DFT results

rhombohedral KNaLiP (R3m) by HSE06 -> computed smallest valence-to-conduction band gap at the same k-point 0.758 eV
trigonal Mg2SeS (P3m1), superlattice with 1/1 periodicity by PET-OMAD-S (machine-learned potential) -> average lattice thermal conductivity at room temperature 11.42 W/m·K, lattice contribution to the thermal conductivity normal to the c axis at room temperature 12.30 W/m·K, c-axis lattice thermal conductivity at room temperature 9.656 W/m·K, isotopically pure lattice thermal conductivity κ_pure at room temperature, averaged over x, y and z 11.95 W/m·K
orthorhombic HfSnO4 (Cmmm), external pressure of 9 GPa by TM -> average volume per atom 11.9 Å³/atom
monoclinic MgZn2AsClI2 (Pm) by LDA -> electron band mass 0.20 m_e
monoclinic Ca2HfZrSb4 (P2/m) by HSE06 -> DOS near EF (about ±0.2 eV) 0.142 states/eV per atom, VRH shear modulus G 33.92 GPa, VRH Young's modulus 85.30 GPa, Poisson's ratio (Voigt–Reuss–Hill average) 0.257, polycrystalline longitudinal sound velocity 4.092 km/s, shear sound speed (polycrystalline) 2.339 km/s
tetragonal Ta8Si3C (P422) by OFR2 (remark: doubtful: it includes the strain energy of another functional's geometry) -> formation energy per atom -0.40 eV/atom
monoclinic Sc2Hf2O7 (C2/m) by r2SCAN -> average volume per atom 14.5 Å³/atom
Ti3W5 (Cmmm) by PET-OMat-S (machine-learned potential) -> VRH shear modulus G 31.91 GPa, VRH Young's modulus 90.96 GPa, Poisson's ratio (Voigt–Reuss–Hill average) 0.425, polycrystalline longitudinal sound velocity 4.226 km/s, shear sound speed (polycrystalline) 1.524 km/s, ΘD (elastic) 204.3 K